Computed values

Compound  Space group  Method  Calculated Eg [eV]
NiAu3  P4/mmm  HSE06  0.00